Calculated properties

[PBEsol] low cristobalite (SiO2) (remark: doubtful: it includes the strain energy of another functional's geometry): energy relative to the P213 phase = -4.27 meV/atom
[MACE-MPA-0 (machine-learned potential)] hexagonal CoSi in P63/mmc, No. 194, B4-type starting model: energy relative to the P213 phase = 671.0 meV/atom